DFT results

compound	space group	system	method	remark	E$_{surf}$ [J m⁻²]
rhombohedral antimony tritelluride(0001) surface	R-3m, rhombohedral	-	r²SCAN+rVV10	-	0.17
monoclinic PtSbI(10-2) surface	P2$_1$/m, monoclinic	-	r²SCAN+rVV10	-	0.21
tetragonal ZnBa$_3$O$_4$(210) surface	P4/mmm, tetragonal	-	r²SCAN	-	0.62
orthorhombic VBaO$_3$Cl(301) surface	Pnma, orthorhombic	-	r²SCAN	-	0.47
monoclinic MnCuS$_2$(31-1) surface	Cm, monoclinic	-	r²SCAN	-	0.56
trigonal Sb$_9$Te(0001) surface	P-3m1, trigonal	-	r²SCAN+D4	-	0.18
orthorhombic Au$_6$CuCa$_3$Ge$_4$(011) surface	Imm2, orthorhombic	-	r²SCAN	-	0.86
BaCaFe2O5(211) surface	P4/mmm, no. 123	-	r²SCAN+U	-	1.11
Zr4W3Re5	R-3m	(02-21) surface	r²SCAN	-	3.11
hexagonal Os$_3$Zr$_3$BP$_2$(20-21) surface	P-62m, hexagonal	-	GGA-PBEsol	-	2.27
Sr8Sb5Br	I-4	(100) surface	r²SCAN+rVV10	-	0.80
tetragonal CrPb$_{15}$S$_{32}$(112) surface	I4, tetragonal	-	r²SCAN	-	0.28
orthorhombic Ti$_4$CN$_6$(101) surface	Immm, orthorhombic	-	r²SCAN	-	0.85
TlBa6Sr6(O2)13	P-1	(1-11) surface	r²SCAN	perhaps lowered by a distortion	0.60
Ni20Pt4Ge22BAs	P1	(101) surface, no spin	r²SCAN	-	1.33
cubic ordered Mg$_{0.25}$Cd$_{0.75}$Se(100) surface	P-43m, cubic	-	r²SCAN+rVV10	-	0.60